{"compound": "BaZnO2", "space_group": "P3121", "system": "-3.6% uniaxial strain along [0001], other dimensions held", "method": "r²SCAN", "remark": "without LO-TO splitting", "highest-frequency Γ mode without LO–TO splitting [1/cm]": 652}
{"compound": "Cd2Mn3SSe4", "space_group": "R3m", "system": "on the lattice of Cd2Zn3SSe4", "method": "r²SCAN", "magnetization M [Bohr magnetons per atom]": 1.50}
{"compound": "tetragonal PdRu3Y4", "space_group": "P4/mmm, #123", "method": "PBEsol+SOC", "electronic density of states near the Fermi level (within about 0.2 eV) [states/eV per atom]": 0.548}
{"compound": "CaCd2Zn2Te5", "space_group": "R3m", "method": "HSE", "calculated bandgap [eV]": 1.57}